Computed values

## gaseous VCl3(NiPr2)⁻, triplet, anion of: trichloro(diisopropylamido)vanadium
r2SCAN-D4//ωB97X-D3(BJ) results
remark: the singlet is spin-contaminated, so the true gap is probably about twice this
ΔE_elec(singlet − triplet): 0.60 eV

## gaseous V(NCO)4⁻, triplet, anion of: tetrakis(isocyanato)vanadium
B2GP-PLYP-D3(BJ)//ωB97X-D3(BJ) results
remark: the singlet is spin-contaminated, so the true gap is probably about twice this
ΔE_elec(singlet − triplet): 0.58 eV